First-principles data

rutile GeO2 (1 0 0) (P42/mnm, no. 136), 8.9 Å film / SevenNet-l3i5 (machine-learned potential) / surface energy: 0.79 J/m2
cubic Ge7 Si1 (P-43m, no. 215), neutral vacancy on the Ge sublattice (next to 4 Ge), 32-atom cell / PBE / net spin moment of the cell: 0.000 μB / largest spin moment on one atom: 0.000 μB
monoclinic S4 Sn1 Zr1 (P2/m, no. 10) / PBE+D3(BJ) (remark: without LO-TO splitting) / highest zone-center phonon frequency: 329 cm-1
Br2 Cd1 Cl4 Ge1, two-dimensional crystal / optB88-vdW / electron affinity: 5.26 eV
CdZnSn2O6 (R3) / MACE-MPA-0 (machine-learned potential) / volume: 12.7 Å³/atom
orthorhombic Cr1 O4 Ti1 (1 0 0) (Cmmm, no. 65), 6.4 Å film / optB88-vdW / density of states within about 0.2 eV of the Fermi level: 0.405 states/eV per atom / spin polarisation near the Fermi level: 100 % / largest spin moment on one atom: 1.914 μB
orthorhombic As1 La2 P3 Pd4 (Amm2, no. 38) / r2SCAN / volume: 18.1 Å³/atom
Sn3S2Se4 (Cm) / HSEsol / calculated smallest direct gap: 1.282 eV